At the DFT-PBEsol level, Al3Ga3Sb2As4 (space group #156) (remark: doubtful: the cell and its end members may not have kept one structure) shows an energy of mixing from Ga3SbAs2 and Al3SbAs2 in the P3m1 structure of 2.980 meV/atom.